Calculated properties

r2SCAN meta-GGA predicts that the (21-31) surface of LiCa3RuO6 (R-3c) (remark: may be polar) has a surface energy of 1.33 J m⁻².